* Sc2Zr3IrPt2 (space group Ama2), H in an interstitial position: r2SCAN binding energy for single-H insertion 0.98 eV, excess volume of the cell with one added H atom over the pristine cell 0.0 Å^3, change in the cell's net magnetic moment due to a single hydrogen interstitial 0.00 μ_B
* PrPd2In (space group P63/mmc), H in an interstitial position: r2SCAN (remark: 4f moments left out) binding energy for single-H insertion 0.30 eV, excess volume of the cell with one added H atom over the pristine cell 4.1 Å^3, change in the cell's net magnetic moment due to a single hydrogen interstitial 0.00 μ_B